DFT results

When barium indate in No. 12 is calculated with DFT-r2SCAN, the single-crystal elastic constant C46 is 6.7 GPa. We ran DFT-r2SCAN on Ac2IrO6 in P21/c and found that its E_above_hull is 0.0 meV atom⁻¹, its crystal binding energy relative to isolated atoms is 5.95 eV per atom, its density is 8.67 g/cc and its formation energy per atom including spin-orbit coupling is -2.485 eV per atom. When KCd2IO6 in No. 146 is calculated with DFT-r2SCAN, the distance between the nearest iodine and oxygen atoms is 1.89 Å, the distance between the nearest cadmium and oxygen atoms is 2.19 Å and the distance between the nearest potassium and oxygen atoms is 2.50 Å. When C14H26Cu2N4O10 in No. 2 is calculated with r2SCAN+rVV10, the magnetization is 0.047 T.